Calculated properties

crystal, method, remark, result
Mo self-diffusion along the Σ3 (110) twist grain boundary in bcc Mo, RPBE, the same calculation in r2SCAN missed its lab check, activation energy including any defect formation (along [1-12]) 3.45 eV; activation energy including any defect formation (along [1-1-1]) 3.31 eV; activation energy in the easiest direction minus the bulk's -0.64 eV
H diffusion in the Σ9 symmetric tilt grain boundary of fcc Rh with (221) boundary plane and [1-10] tilt axis, PBEsol, the same calculation in r2SCAN missed its lab check, "activation energy including any defect formation (along [1-10]) 0.11 eV; activation energy including any defect formation (along [11-4]) 0.68 eV; activation energy in the easiest direction minus the bulk's -0.38 eV; activation energy in the easiest direction minus the bulk's, plus the segregation energy -0.72 eV"